{"formula": "gas-phase ion-pair formation e⁻ + NbMe5 → NbMe4⁺ + CH3⁻ + e⁻", "xc": "ωB97M-V//ωB97X-D3(BJ)", "remark": "not checked against measurements", "thermochemical threshold at 0 K [eV]": 8.02}
{"formula": "gas-phase dissociative electron attachment e⁻ + RuCpH → RuH⁻ + Cp", "xc": "r²SCAN-D4//ωB97X-D3(BJ)", "remark": "not checked against measurements", "thermochemical threshold at 0 K [eV]": 2.95}
{"formula": "B₂H₆ on Mo(110) with one threefold-hollow O per two surface Mo atoms in a (2×1) arrangement", "case": "associative (non-dissociative) adsorption at 0.89 nm⁻²", "xc": "r²SCAN+rVV10", "remark": "not checked against measurements; at best metastable, as a reacted form is lower in r2SCAN+rVV10", "adsorbate binding energy E_b (more negative = stronger binding) [eV]": -0.46}
{"formula": "interstitial H in amorphous InGaZnO4 of low density (4.75 g/cm³)", "case": "168-atom sample no. 6", "xc": "HSE06 (relaxed in HSE06) + transition-state theory with r²SCAN prefactors", "remark": "a learned potential made the glass; the activation energy is too high, to judge by measurements", "log₁₀(D / cm² s⁻¹) at 100 °C for E_F = E_CBM, including trapping at q = -1": -20.9, "log₁₀(D / cm² s⁻¹) at 200 °C for E_F = E_CBM, including trapping at q = -1": -16.8, "log₁₀(D / cm² s⁻¹) at 300 °C for E_F = E_CBM, including trapping at q = -1": -14.2, "log₁₀(D / cm² s⁻¹) at 400 °C for E_F = E_CBM, including trapping at q = -1": -12.3}